DFT results

formula, symmetry, system, functional, result, lab value
Lu6PtI10, No. 2, -, r²SCAN+rVV10, total magnetic moment per atom 0.00 μ_B/atom, -
Be8Se3S5, No. 156, anion: S, hybrid DFT (HSE06), ΔE_hydrolysis (to H2S) -1.18 eV per H₂O, -
Rb2La2S3, No. 166, -, r²SCAN+rVV10, volume 34.4 A^3/atom, -
Li29MgZnO(CN2)15(NH2), No. 1, -, hybrid DFT (HSE06), theoretical band-gap energy 4.97 eV, -
3R-niobium disulfide, -, -, r²SCAN+D4, total magnetic moment per atom 0.00 μ_B/atom, -
K3Bi2(AsO4)3, No. 15, -, DFT (r2SCAN), bulk modulus K 48 GPa, -
Hf2GaAl (3 1 -2) surface, No. 12, -, DFT (r2SCAN), γ_surf 1.76 J/m², -
Li3MgZnAl7Sb4Te8, No. 1, -, hybrid DFT (HSE06), theoretical band-gap energy 2.00 eV, -
TiSi2N4, P21/m, -, DFT (r2SCAN), volume 11.5 A^3/atom, -
SrTa2Se4, No. 57, -, r²SCAN+rVV10, heat of formation -1.30 eV atom⁻¹, -
Heusler Ni2MnSn, Fm-3m, (110) surface, DFT (r2SCAN), E_vac − EF 4.49 eV, -
La4Ni3Au, Pmm2, -, DFT (r2SCAN), bulk modulus K 62 GPa, -
K3O, No. 193, -, r²SCAN+D3, total magnetic moment per atom 0.00 μ_B/atom, -
BaAgSF, No. 129, -, r²SCAN+rVV10, volume 20.7 A^3/atom, -
Y5Ni10Al2, Imm2, "(112) surface, no spin", DFT (r2SCAN), γ_surf 1.59 J/m², -
RbTaTeO6, Imma, -, "an optimally tuned hybrid (PBE-based, with a spin-orbit correction)", theoretical difference between the minimum direct gap and the fundamental gap with the optimally tuned hybrid functional 0.45 eV, -
gallium selenide (GaSe), No. 12, -, hybrid DFT (HSE06), theoretical band-gap energy 2.06 eV, GaSe (2H): band gap 2.1 eV (indirect)
D022 hafnium trialuminide, -, -, DFT (r2SCAN), total magnetic moment per atom 0.00 μ_B/atom, -
U2V2O9(SeO4)2, No. 2, -, G0W0@r²SCAN, theoretical Eg^G₀W₀ 4.14 eV, -
Hf2V3Re, P63/mmc, -, DFT (r2SCAN), total magnetic moment per atom 0.00 μ_B/atom, -
MnFeNi4Rh2, No. 139, -, DFT (r2SCAN), total magnetic moment per atom 1.38 μ_B/atom, -
Mn3Co4Al, I4/mmm, (105) surface, DFT (r2SCAN), γ_surf 2.53 J/m², -
Cs2Zr3Nb6Sn4C6, No. 148, -, DFT (r2SCAN), volume 21.0 A^3/atom, -
AgCd3Pd(PO4)3, No. 15, -, r²SCAN+rVV10, volume 12.6 A^3/atom, -